First-principles data

Lu7Bi8ZrO32(111) surface (I222, #23) by r²SCAN → surface energy γ 0.93 J/m2
RbNa3Li12Ge4O16(130) surface (I4/m, #87) by r²SCAN → surface energy γ 1.00 J/m2
Al12Si(211) surface (Im-3, #204) by r²SCAN → surface energy γ 0.91 J/m2
half-Heusler ScPdBi(210) surface by r2SCAN+rVV10 → surface energy γ 1.40 J/m2
HfSe2S(10-1) surface (P21/m, #11) by r2SCAN+rVV10 → surface energy γ 0.31 J/m2
Te2SeO7(010) surface (Pmn21, #31) by r²SCAN → surface energy γ 0.22 J/m2
Fe8Co (I4/mmm), (332) surface by r²SCAN → surface energy γ 2.68 J/m2
HoPd3S4 (Pm-3n), (110) surface by r²SCAN → surface energy γ 0.87 J/m2
In2Bi(11-20) surface (P63/mmc, #194) by GGA-PBEsol → surface energy γ 0.37 J/m2
PdAu2Te6(10-11) surface (P-31m, #162) by r2SCAN+rVV10 → surface energy γ 0.51 J/m2
Mg8Hg3SnSe12(-111) surface (P1, #1) by r²SCAN (remark: may be polar) → surface energy γ 0.42 J/m2
CuHg2AlTe4(010) surface (Pmn21, #31) by r²SCAN → surface energy γ 0.16 J/m2
Co2Pt3(103) surface (I4/mmm, #139) by r²SCAN → surface energy γ 1.98 J/m2
MnNi4Al3(110) surface (Im-3m, #229) by r²SCAN → surface energy γ 1.80 J/m2
Ba8Ca7CdMo8F56 (P1), (001) surface by r2SCAN+U → surface energy γ 0.53 J/m2
Th2SnN2(103) surface (I4/mmm, #139) by r²SCAN → surface energy γ 0.74 J/m2
CoTe (P63/mmc), (10-11) surface by r2SCAN+rVV10 → surface energy γ 0.69 J/m2
tetragonal Pt2Si(112) surface by RPBE → surface energy γ 1.17 J/m2
Zr3NbO (Pm-3m), (111) surface by r²SCAN → surface energy γ 1.94 J/m2
CsNdCdTe3(041) surface (Cmcm, #63) by r2SCAN+rVV10 → surface energy γ 0.38 J/m2
La4Bi2O9(101) surface (P1, #1) by r²SCAN → surface energy γ 0.50 J/m2
Zn2TiO4(110) surface (Imma, #74) by r²SCAN (remark: may be polar) → surface energy γ 1.42 J/m2
Hf3FeN(001) surface (Cmcm, #63) by r²SCAN → surface energy γ 2.20 J/m2
MgAlSi(112) surface (Pnma, #62) by GGA-PBEsol → surface energy γ 0.82 J/m2
BaSrMgWO6 (F-43m), (110) surface by r²SCAN → surface energy γ 1.18 J/m2
ruarsite (RuAsS) (P21/c, #14), (100)-oriented surface by r2SCAN+rVV10 → surface energy γ 1.20 J/m2
CaHf4N6 (C2/m), (10-1) surface by r²SCAN → surface energy γ 0.92 J/m2
Ir3Se8(3-2-12) surface (R-3, #148) by r2SCAN+rVV10 → surface energy γ 0.99 J/m2
SrAg2GeS4(001) surface (I222, #23) by r²SCAN (remark: perhaps lowered by a distortion) → surface energy γ 0.39 J/m2
Cd4SiSe6(001) surface (Cc, #9) by r2SCAN+rVV10 (remark: may be polar) → surface energy γ 0.49 J/m2
RbInTe2(110) surface (I4/mcm, #140) by r²SCAN → surface energy γ 0.19 J/m2
Cr3Ir7(031) surface (Amm2, #38) by r²SCAN → surface energy γ 2.91 J/m2